First-principles data

Within HSE06, interstitial Co in diamond cubic Si in Fd-3m is found to have a shortest Co–Si separation, defect charge +1 of 2.39 Å and a shortest Co–Si separation, defect charge 0 of 2.35 Å.